First-principles data

the reaction 3 Al(C2H5)3(g) + RhF6(g) → RhAl(s) + 2 AlF3(g) + 9 C2H4(g) + 9/2 H2(g) was studied in rev-vdW-DF2 (remark: this method missed its lab check, putting depositions too far uphill), where its ΔE_rxn (electronic) equals -8.90 eV, its reaction free energy at 200 °C with each gas at 1 bar equals -17.38 eV, its reaction free energy at 300 °C with each gas at 1 bar equals -18.87 eV and its reaction free energy at 400 °C with each gas at 1 bar equals -20.35 eV.

Within HSE06//r²SCAN+rVV10, a single W adatom on monolayer WSe₂ (remark: the same calculation in r2SCAN+rVV10 missed its lab check on barriers; the adatom is metastable, as it's lower once it enters or rearranges the surface) is found to have an activation energy for adatom hopping along the easiest direction of 0.126 eV.

Within HSE06 on r²SCAN geometries, an O atom (bonded to 3 In; 3.28 Å from the defect) at an O vacancy (charge +2; the missing O was bonded to 3 In and 1 Ga; nearest metals In at 1.7 Å, Ga at 2.5 Å, In at 2.5 Å, In at 2.6 Å and Zn at 3.0 Å) in amorphous InGaZnO4 of low density (5.53 g/cm³) (remark: such values missed their lab check; a learned potential made the glass; includes a lasting rearrangement of the glass; the sign means little, as η is near 1) is found to have a ¹⁷O quadrupolar coupling constant C_Q of 5.21 MHz.

A C atom (bonded to 3 H and N; one of 2 alike) of intact adsorbed SiH3(NMe2) on p(2×2) asymmetric-dimer reconstruction of clean Si(100) (surface concentration Γ = 0.85 nm⁻²) was studied in r²SCAN ΔSCF on r²SCAN+rVV10 geometries (remark: not checked against measurements; at best metastable, as a reacted form is lower), where its core-level C 1s binding-energy shift (relative to C bonded to 3 H and N in gaseous SiH3(NMe2)) equals -0.56 eV, its initial-state part of the C 1s shift (relative to C bonded to 3 H and N in gaseous SiH3(NMe2)) equals 1.51 eV and its final-state (screening) part of the C 1s shift (relative to C bonded to 3 H and N in gaseous SiH3(NMe2)) equals -2.07 eV.

the (31-43) twin in WC-type TaN was studied in r²SCAN (remark: not checked against measurements; a lower structure may exist), where its ideal work of separation equals 3.42 J/m^2.

Within rev-vdW-DF2, CF(ads) on Ir(211) is found to have a nearest surface Ir distance from adsorbate C of 2.00 Å and a d_C–F of the adsorbed species of 1.34 Å.

Within rev-vdW-DF2, the reaction PF2O* → PFO* + F* on Mo(110) (remark: this method missed its lab check) is found to have an ETS − EIS, with the adsorbed reactant as initial state of 0.45 eV.

Within transition-state theory on HSE06-D3(BJ)//r²SCAN+rVV10, the reaction Ru(acac)2(CO)2 → Ru(acac)2(CO)* + CO (Ru(acac)2(CO)2 = bis(acetylacetonato)dicarbonylruthenium) on methyl-functionalized amorphous SiO₂ (model of SiOCH) with 2.8 Si-CH₃/nm² and 1.4 OH/nm² (A = 1.45 nm², P = 10 Pa) (remark: r2SCAN+rVV10 missed its lab check on sticking probabilities; one patch of a glass that a learned potential made; the slab may have a lower form; with estimated vibrations) is found to have a log10(r_net / s⁻¹) per site at 150 °C, competing reactions neglected of -9.8, a log10(r_net / s⁻¹) per site at 250 °C, competing reactions neglected of -8.5, a log10(r_net / s⁻¹) per site at 350 °C, competing reactions neglected of -7.7 and a log10(r_net / s⁻¹) per site at 450 °C, competing reactions neglected of -7.0.

Within r²SCAN + T-matrix and Boltzmann transport, Ir on C's site in C (Fd-3m) (charge +1, no free-carrier scattering) (remark: this method missed its lab check on dopants that give free carriers) is found to have a n_defect for a 10% reduction in κL at 300 K of 1.2e+18 per cm³ and a n_defect for a 50% reduction in κL at 300 K of 1.9e+19 per cm³.

Within HSE06 ΔSCF on r²SCAN+rVV10 geometries, a surface Zr atom (bonded to 7 O, and to O of the adsorbate; 1.2 Å below the adsorbate-free surface's top heavy atom) beside the adsorbed product of the step OH* + MeSO3H → O3SMe* + H2O on hydroxylated m-ZrO₂(-111) slab with 4.5 bridge-bonded OH per nm² of surface (surface concentration Γ = 0.75 nm⁻²) (remark: its lab check passed, but had no case like this; its calibration, in a metal, may not carry over; the product may have lower forms; less sure for a transition metal in a compound) is found to have a Zr 3d5/2 core ionization energy (relative to the vacuum level of the surface with no adsorbate, calibrated using one experimental peak) of 186.61 eV.

Within PBEsol on r²SCAN geometries, one impact of a neutral 14.3 eV Xe atom on bare Pt(111) surface (45° off-normal incidence, aimed along a line 1.30 Å from one top-layer Pt atom and 0.93 Å from another, substrate temperature 0 K, at the instant of maximum force on the projectile) (remark: not checked against measurements; one trajectory, not a mean) is found to have a PE vs. resting slab + distant projectile of 4.81 eV.

the aqueous cleavage of the Ge-Si bond of GeH(SiH3)(OH)-SiH3 (a cluster model of SiGe) by HF (3 further explicit waters, etchant at 1 mol/L, an alternative to the lowest path found, direct path with no adduct) was studied in LC-ωPBE-D3(BJ)/SMD//B3LYP-D4 (remark: this method missed its lab check; ωB97M-V's barriers for Ge and SiGe are far above those from measured etch rates), where its Δ‡G at 25 °C (greatest increase from the reactants or any preceding local minimum) equals 175.9 kJ mol⁻¹.

Within r²SCAN+rVV10, AlMe3 adsorbed on TiN(111), with a full layer of O in the places of the next N, and H on one O in three (non-dissociative adsorption, θ = 1.08 nm⁻²) (remark: an idealized termination) is found to have a net Bader charge of the adsorbate of 0.10 e and a ΔΦ of 1.00 eV.

The reaction 1/2 H2(g) → H(surface) on H-covered W(110) at a coverage of 7.1 H atoms/nm², starting from the clean surface (0.85 nm^2 surface supercell) was studied in rev-vdW-DF2//r²SCAN+rVV10 (remark: r2SCAN+rVV10 missed its lab check), where its cumulative average reaction energy up to this coverage, starting from zero equals -0.72 eV and its average ΔE of reaction over the coverage range from 4.7 per nm² to the present coverage equals -0.71 eV.

Within r²SCAN, an In atom (neighbours O at 2.05, 2.22, 2.33, 2.44 and 2.63 Å; H at 1.70 Å; nearest metal Zn at 3.05 Å; 1.7 Å from the defect) at interstitial H (charge -1; as H on metal; nearest metals In at 1.7 Å, Ga at 1.9 Å, Zn at 2.9 Å, Ga at 3.0 Å and Ga at 3.2 Å) in a-In–Ga–Zn–O with cation ratio In:Ga:Zn = 3:1:2 (remark: such values missed their lab check, which had only other elements; a learned potential made the glass; usually not the lowest form at this charge) is found to have a quadrupole coupling constant C_Q of ¹¹⁵In of -575 MHz and a quadrupolar asymmetry parameter ηQ of 0.28.

A Pt self-interstitial in Pt₂Al₃ (P-3m1, trigonal) (in an interstitial hole (non-split), lowest formation energy among the sites found) was studied in RPBE + dilute-defect thermodynamics (remark: not checked against measurements), where its E_f^eff (300 °C, stoichiometric) equals 1.37 eV, its E_f^eff (300 °C, 0.2 at.% excess Al) equals 2.34 eV and its E_f^eff (300 °C, 0.2 at.% excess Pt) equals 0.00 eV.

Within r²SCAN with semicore states, an O atom (bonded to 1 In and 3 Zn at 1.95 to 2.08 Å) in amorphous In-Zn oxide (In:Zn = 1:3) (defect-free, quenched sample 3) (remark: such values missed their lab check; a learned potential made the glass) is found to have a ¹⁷O quadrupolar coupling constant C_Q of 2.01 MHz.

the gas-phase dissociative electron attachment e⁻ + C2HF3 → CF2=CH⁻ + F (parent molecule: trifluoroethylene) was studied in r²SCAN-D4//ωB97X-D3(BJ) (remark: not checked against measurements), where its thermodynamic energy threshold E_thr at 0 K equals 3.27 eV.

Within DD-RSH-CAM, the Ti interstitial in wurtzite aluminum nitride (P6₃mc, hexagonal) (remark: a lower state may be missing; less sure for a partly filled d or f shell; this method missed its lab check) is found to have an E(+1/0) - E_VBM of 5.63 eV and a donor ionization energy (+1/0) of 0.76 eV.

Within DD-r²SCAN, a Cd dopant on a Hf site in monoclinic hafnia (lowest-energy configuration for each charge state) (remark: not checked against measurements) is found to have a relaxation volume ΔV_rel of the 0 charge state of 7.6 Å^3, a biaxial strain coefficient of the formation energy, (001) plane, tensile strain positive, charge state q = 0 of -179 meV/% and a strain derivative of the defect formation energy under uniaxial tension along [100], charge state 0 of -87 meV/%.

Within harmonic transition-state theory on r²SCAN+rVV10//rev-vdW-DF2, the reaction cyclo[CH2CH2CH2CH2CH2CH2CHCH]* → cyclo[CH2CH2CH2CHCH2CH2CHCH]* + H* on Rh(211) (remark: the same calculation in rev-vdW-DF2 missed its lab check on barriers; the slab's lower magnetic state isn't used) is found to have a log10(k1/s⁻¹), forward step, T = 200 °C of 7.8, a log10(k1/s⁻¹), forward step, T = 300 °C of 8.6, a log10(k1/s⁻¹), forward step, T = 400 °C of 9.1, a log10 of the reverse reaction rate per site in s⁻¹ at unit coverages and 300 °C of 6.4 and a log₁₀ of the surface reaction probability per collision from the gas phase at 300 °C of 0.0.

Within optB88-vdW//rev-vdW-DF2, COH on Al-terminated RuAl(100) (remark: the same calculation in rev-vdW-DF2 missed its lab check) is found to have a formation energy relative to CH₄(g), H₂O(g) and H₂(g) of 2.52 eV.

host-network oxygen near the interface of a-In₃GaZn₂O₈ covered by a-Al₂O₃ (0.4 Å into the amorphous Al2O3 from interface 1, total charge +1, reaction: O-H → H on another O, sought towards the channel's middle) was studied in r²SCAN + harmonic transition-state theory (remark: one path at one site in one model; only H's modes are counted, with one too many at the saddle; no tunnelling; not checked against measurements), where its deuterium kinetic isotope effect (kH/kD) for the backward reaction at 125 °C equals 2.6 and its deuterium kinetic isotope effect (kH/kD) for the backward reaction at 400 °C equals 1.6.

Within PBE0-D3(BJ)/SMD//B3LYP-D4, the aqueous oxidation of the Ge-Si bond of GeH2(SiH3)-SiH3 (a cluster model of SiGe) by H2O2 (3 further explicit waters, etchant at 1 mol/L, multistep oxidation) (remark: this method missed its lab check) is found to have a ΔG(separated reactants → reactant complex) at 25 °C of 27.9 kJ mol⁻¹, a free energy of the intermediate before bond cleavage with respect to the isolated reactants at 25 °C of 96.4 kJ mol⁻¹, a Gibbs energy of the second transition state relative to the separated reactants (Ge-O forms, Ge-Si breaks, O-O breaks and 2 H transfers, 25 °C) of 115.7 kJ/mol and a Gibbs free energy of the product complex relative to the separated reactants at 25 °C of -379.4 kJ mol⁻¹.

A Zn atom (bonded to 5 O at 2.00 to 2.16 Å) in a-In–Ga–Zn–O with cation ratio In:Ga:Zn = 2:1:3 (quenched, defect-free, sample ID 2) was studied in r²SCAN (remark: such values missed their lab check; a learned potential made the glass), where its QCC C_Q for Zn-67 equals 18.4 MHz and its quadrupolar asymmetry parameter ηQ equals 0.83.

Within ωB97X-D3(BJ), gaseous Si(NH2)3⁻ (singlet, anion of: triamidosilicon) is found to have a shortest central atom–ligand distance d(Si–N) of 1.812 Å, a largest Si–N separation between centre and ligand of 1.828 Å, a minimum N-Si-N angle of 93 ° and a widest N–Si–N angle of 109 °.

Within PBEsol ΔSCF on HSE06 geometries, an O atom (bonded to 1 Al at 1.78 Å, 1 Ga at 1.86 Å and 1 In at 2.14 Å; 0.3 Å into the In0.5Ga0.5As from the interface) in a stack of Al₂O₃/cation-terminated In₀.₅Ga₀.₅As(001) (remark: atoms' shifts narrowly missed their lab check; one small model of the interface; the alloy is an ordered stand-in; includes this model's interface dipole) is found to have an O 1s core-level shift with respect to the mean binding energy in the a-Al₂O₃ interior of -1.18 eV, an initial-state contribution to the O 1s core-level shift relative to the mean line inside the amorphous Al₂O₃ of 0.02 eV and a ΔBE(O 1s) from final-state screening (vs. a-Al₂O₃ interior average) of -1.20 eV.

Within HSE06 on r²SCAN geometries, an O atom (bonded to 2 Ga and 1 Zn; 3.58 Å from the defect) at an O vacancy (charge +2; the missing O was bonded to 2 In and 1 Ga; nearest metals Ga at 2.0 Å, In at 2.0 Å, In at 2.9 Å, In at 3.4 Å and Ga at 3.5 Å) in a-In–Ga–Zn–O with cation ratio In:Ga:Zn = 1:2:1 (remark: such values missed their lab check; a learned potential made the glass; includes a lasting rearrangement of the glass) is found to have a ¹⁷O quadrupolar coupling constant C_Q of 6.01 MHz.

the gas-phase dissociation FeCpCl(CO) → FeCpCl + CO was studied in r²SCAN-D4//ωB97X-D3(BJ) (remark: not checked against measurements; a ground state's spin is unsure), where its dissociation energy at 0 K equals 0.99 eV.

Within GGA-PBEsol, the band of the O-H stretch of weakly hydrogen-bonded OH bonded to Ga (5 modes per cell) on GaN(0001) with H₂O on one quarter of the topmost Ga atoms and OH on all the others (supercell cross-section 1.0 nm²) (remark: not checked against measurements; the slab has an unscreened polarization field; rough, from few k-points) is found to have an in-plane IR intensity per cell (x + y) of 1700 km/mol.

Within HSE06, a C dopant on a Si site adjacent to a vacancy on the N sublattice in beta-silicon nitride (charge -2, spin 1/2, on the N site with 3 Si at a mean 1.74 Å, about C1 symmetry, nucleus: N with 1 C at 1.45 Å and 2 Si at 1.72 to 1.75 Å, 1.45 Å from the atom with the most spin) is found to have an isotropic ¹⁴N hfcc of 0.68 MHz, a ¹⁴N dipolar HFCC A_dip (A∥ = A_iso + 2A_dip) of 1.44 MHz, a ¹⁴N nuclear quadrupole coupling constant of -3.45 MHz, an electric field gradient asymmetry parameter of 0.68, a local spin population from Voronoi analysis of 0.035 electrons and a net p-electron spin within the atom's projector augmented-wave sphere of 0.003 electrons.

Within HSE06-D3(BJ)//r²SCAN+rVV10, the reaction Hf(CH3)* + F* + Al(CH3)3(g) → Hf(CH3)2* + AlF(CH3)2(g) at a top Hf atom (originally bonded to 6 F) on amorphous HfOF₂ (1.39 nm^2 surface supercell) (remark: not checked against measurements; one site of one small amorphous model) is found to have a reaction energy of the ligand's uptake of 0.46 eV.